* P6₃/mmc WS₂(0001)/P4̄m2 Ga₂AsP(112) [zincblende (110)] interface: r2SCAN+rVV10 with HSE06 band edges valence offset (film less substrate) -0.03 eV, conduction offset (film less substrate) -0.29 eV
* P4/nmm SnO(001) on F-43m CdSe(100): r2SCAN+rVV10 with HSE06 band edges valence offset (film less substrate) 0.69 eV, conduction offset (film less substrate) -0.45 eV
* P4̄m2 AlInP₂(112) [zincblende (110)]/Fd3̄m Ge(110) interface, lattice match 2: r2SCAN+rVV10 with dielectric-dependent hybrid r2SCAN band edges (remark: not checked against measurements) valence offset (film less substrate) -1.32 eV, conduction offset (film less substrate) 0.44 eV
* I4̄2d CdSnAs₂(110)/P4̄m2 AlInAs₂(100) [zincblende (110)] interface: r2SCAN+rVV10 with dielectric-dependent hybrid r2SCAN band edges (remark: not checked against measurements) valence offset (film less substrate) 0.31 eV, conduction offset (film less substrate) -1.09 eV
* C222₁ Y₃TaO₇(110)/R3̄m SnSb₂Te₄(0001) interface: r2SCAN+rVV10 with HSE06 band edges valence offset (film less substrate) -2.84 eV, conduction offset (film less substrate) 2.00 eV
* I4̄2d MgSiAs₂(110)/I4̄2d MgGeP₂(110) interface: r2SCAN+rVV10 with HSE06 band edges (remark: not checked against measurements) valence offset (film less substrate) 0.38 eV, conduction offset (film less substrate) 0.05 eV
* P4̄m2 InGaAs₂(100) [zincblende (110)]/P4̄m2 InGaP₂(112) [zincblende (110)] interface, lattice match 4: r2SCAN+rVV10 with HSE06 band edges (remark: not checked against measurements) valence offset (film less substrate) 0.56 eV, conduction offset (film less substrate) -0.67 eV
* Cmce FeSi₂(010)/C2/c Y₂SiO₅(111̄) interface: r2SCAN+rVV10 with HSE06 band edges valence offset (film less substrate) 4.12 eV, conduction offset (film less substrate) -0.81 eV
* P4̄m2 InGaAs₂(112) [zincblende (110)]/I4/mmm Bi₂O₂Se(103) interface: r2SCAN+rVV10 with HSE06 band edges valence offset (film less substrate) 0.76 eV
* P4̄m2 InGaP₂(100) [zincblende (110)]/F4̄3m CuBr(110) interface: r2SCAN+rVV10 with dielectric-dependent hybrid r2SCAN band edges (remark: not checked against measurements) valence offset (film less substrate) 0.47 eV, conduction offset (film less substrate) -0.31 eV
* Fm3̄m MgSe(100)/R3m BaTiO₃(112̄0) interface: r2SCAN+rVV10 with HSE06 band edges valence offset (film less substrate) 2.85 eV, conduction offset (film less substrate) 1.72 eV
* I4/mmm Sr₃Ti₂O₇(001)/P4̄m2 Si₃Ge(110) [diamond structure (100)] interface: r2SCAN+rVV10 with HSE06 band edges valence offset (film less substrate) -3.37 eV, conduction offset (film less substrate) -0.74 eV